crystal & symmetry & system & theory & remark & result & experiment \\
\hline
CdPo & #216 & - & HSE06 & - & isotropic shear modulus μ (Hill approximation) 11.98 GPa; Young's modulus (Voigt–Reuss–Hill average) 32.20 GPa; c$_{11}$ 44.18 GPa; c$_{12}$ 29.44 GPa; c$_{44}$ 16.59 GPa; Poisson's ratio (Voigt–Reuss–Hill average) 0.344 & - \\
LaAgSeSO$_{8}$ & #156 & - & evGW@r²SCAN & - & calculated direct band gap 7.230 eV & - \\
monoclinic K2Cd2STeSe & Cm & under biaxial strain of -0.75% in the (001) plane & r2SCAN & - & volume 31.5 Å3/atom & - \\
PdPt$_{3}$Si$_{4}$ & #2 & - & HISS & - & calculated E$_{gap}$ 0.00 eV & - \\
MnC18N5H16O4 & P-1, #2 & - & r2SCAN & - & maximum site-projected spin moment 3.638 μ_B & - \\
MnAg$_{3}$ & #221 & - & PBEsol & not the ground state & incompressibility 112 GPa & - \\
Pb7SnS6Se2 & P2/m & - & TM & doubtful: the gap is so narrow that the bands may be crossed or inverted & calculated direct band gap 0.133 eV & - \\
anticotunnite Mg$_{2}$Si & - & at a pressure of 8 GPa & r2SCAN & - & lattice parameter along the a axis 6.692 angstrom; cell parameter along the b axis 4.046 angstrom; length of lattice vector c 7.746 angstrom; ρ$_{calc}$ 2.429 g/cc; average nearest-neighbor distance ⟨d$_{NN}$⟩ 2.602 angstrom; shortest Si–X distance (X in the first shell) 2.544 angstrom & Mg2Si (Fm-3m) at ambient pressure: density 1.99 g/cm³ (300 K) \\
Mn$_{3}$Si & #194 & magnetic moments in a 120° arrangement & LDA & - & near-Fermi-level density of states (DOS, window half-width ≈ 0.2 eV) 1.475 states/eV per atom; maximum site-projected spin moment 1.003 μ_B & Mn3Si (DO3, Fm-3m): ordered moment 0.19 μB (for Mn, A,C site) \\
CsNa2Bi & R-3m & - & PBEsol & - & incompressibility 9 GPa & - \\
AlMo$_{5}$W$_{3}$ & #44 & - & EAM (force field) & without LO-TO splitting & maximum zone-center phonon frequency (no LO-TO splitting) 293 cm^-1 & - \\
SrBiO$_{3}$ & #14 & - & mBJ & - & absorption edge at α = 10 μm⁻¹ 1.570 eV; R at 589 nm 16.09 %; index of refraction n for 589 nm light 1.291; extinction coefficient k at 589 nm 0.952; index of refraction n for 193 nm light 2.127; extinction coefficient k at 193 nm 0.753 & - \\
C$_{2}$H$_{6}$Zn & #14 & at a pressure of 2 GPa & rVV10 & - & calculated E$_{gap}$ 4.00 eV & - \\
Lu5TiZn6 & Immm & on the lattice of Y5TiZn6 & HSE06 & - & net magnetic moment μ 0.17 Bohr magnetons per atom & - \\
Ga$_{5}$Al$_{3}$P$_{6}$As$_{2}$ & #8 & - & PBEsol & - & volume 20.8 Å3/atom & - \\
SrCoSb & #194 & lattice parameters set to SrPdSb values & PBEsol & - & net magnetic moment μ 0.48 Bohr magnetons per atom & - \\